Computed values

Compound  Symmetry  Theory  Remark  ΔH_mix relative to Lu4SiGe3O14 (R-3m) and Ga4SiGe3O14 (R-3m) [meV per atom]
Lu2Ga2SiGe3O14  C2/m  PBEsol0  doubtful: it includes the strain energy of another functional's geometry  -7.259